Q: What does PBEsol give for Lu2Sc6SbAs7 (space group Imm2, No. 44)?
A: The atomic volume is 21.1 Å³ per atom.

Task: estimate the r²SCAN result for Ag3Zn6Ga2BO12 (space group I222, No. 23) (+2.25% biaxial strain in the (010) plane).
Answer: maximum first-shell bond length around zinc 2.023 Å and relative change in the (010) interplanar spacing -3.912 %

Task: estimate the PBEsol result for Li3PdGa3Sn2 (space group P-62m, No. 189) (remark: doubtful).
Answer: near-Fermi-level density of states (DOS, window half-width ≈ 0.2 eV) 0.331 states/eV per atom

Task: estimate the PET-OMat-S (machine-learned potential) result for thortveitite-type In2Ge2O7 (space group C2/m, No. 12) (+3% shear strain between [001] and [010]).
Answer: strain energy Es 2.339 meV atom⁻¹ and shearing stress 1.843 GPa